Calculated properties

Crystal; Space group; Functional; Remark; Result
ordered Mg0.2Cd0.8S; No. 82; r2SCAN+rVV10; -; calculated direct band gap 1.98 eV
Zn3InAlSe6; R3; r2SCAN and r2SCAN+rVV10; signs depend on the cell's orientation; "lattice contribution to the linear electro-optic coefficient r33 -0.52 pm/V; lattice contribution to the linear electro-optic coefficient r13 0.36 pm/V; lattice contribution to the linear electro-optic coefficient r51 0.29 pm/V; lattice contribution to the linear electro-optic coefficient r22 -0.22 pm/V; lattice contribution to the linear electro-optic coefficient r41 0.18 pm/V; lattice contribution to the linear electro-optic coefficient r11 0.13 pm/V"